ZrNbI<sub>5</sub> (P-1) by r2SCAN+rVV10 => crystallographic density D<sub>x</sub> 5.77 g/cc, E<sub>hull</sub> (compound itself excluded from the hull) 8 meV atom⁻¹, E<sub>coh</sub> per atom 3.75 eV/atom
CeAcF<sub>6</sub> (P2<sub>1</sub>/m) by r2SCAN+rVV10 (remark: the magnetic order is undecided) => magnetic moment per atom 0.12 μB per atom
LiMn<sub>6</sub>Ge<sub>4</sub>Sb<sub>2</sub> (P6/mmm) by r2SCAN => crystallographic density D<sub>x</sub> 6.78 g/cc, E<sub>coh</sub> per atom 3.27 eV/atom, DOS at E<sub>F</sub> 0.483 per eV per atom
rhombohedral bismuth telluride by vdW-DF-cx => crystallographic density D<sub>x</sub> 7.77 g/cc [expt.: density = 7.642 g/cm³ (tellurobismuthite)]
CoMoCl<sub>5</sub> (Cmme) by r2SCAN+U+rVV10 => crystallographic density D<sub>x</sub> 3.01 g/cc, E<sub>hull</sub> (compound itself excluded from the hull) 80 meV atom⁻¹
Cr<sub>2</sub>TiSe<sub>4</sub> (C2/m) by r2SCAN => magnetic moment per atom 1.14 μB per atom
NaAu2Sn2 (I4/mmm) by r2SCAN => enthalpy of formation -0.19 eV/atom
KCrH3 (Pm-3m) by r2SCAN => magnetic moment per atom 0.80 μB per atom